DFT (PBEsol) run on tetragonal TlInSeCl6 (No. 82) finished: heat of formation = -0.68 eV atom⁻¹